First-principles data

With PBEsol ΔSCF on r²SCAN+rVV10 geometries, we obtain for a surface Ru atom (bonded to H and 9 Ru, and to Ge of the adsorbate; 1.2 Å below the adsorbate-free surface's top heavy atom) beside reacted GeH4 (split into GeH3 (on Ru) and H (on Ru)) on O-precovered Ru(0001) (0.25 ML, hcp sites, 2×2) (adsorbed at an areal density of 0.99/nm²) (remark: its lab check passed, but had no case like this; other products may be lower) a core-level Ru 3d5/2 binding energy (from the Fermi level, calibrated to one measured line) of 279.68 eV and a core-level Ru 3d5/2 binding-energy shift (relative to the substrate's own line) of -0.31 eV.